Simulation summary

With ωB97X-D3(BJ), we obtain for gaseous SF3Br⁻ (doublet, anion of: bromotrifluorosulfur) a largest ∠F–S–F of 173 °.